## H2PO4⁻ attack on Zn(OH)(H2O)2–OZn(OH)(H2O)2 with Zn–O bond rupture in water (molecular model of indium, gallium, zinc or tin oxides such as IGZO or ITO), 3 further explicit waters, etchant at 1 mol/L, a path on which the metal first binds the new group
ωB97M-V/SMD//B3LYP-D4 results
remark: this method missed its lab check; the change with temperature is unreliable; the metal has fewer neighbors than in many solids, so may react far more easily than its film; the metal may hold too few waters; ωB97M-V's barriers on metals are below measured ones; forms with a further bridge, which can be much lower, were left out
overall free-energy barrier ΔG‡ (80 °C, largest climb from the reactants or any earlier minimum): 22.2 kJ mol⁻¹
base-10 logarithm of the per-bond Eyring rate in s⁻¹ at 80 °C and an etchant concentration of 1 mol L⁻¹: 9.6
overall free-energy barrier ΔG‡ (160 °C, largest climb from the reactants or any earlier minimum): 23.0 kJ mol⁻¹
base-10 logarithm of the per-bond Eyring rate in s⁻¹ at 160 °C and an etchant concentration of 1 mol L⁻¹: 10.2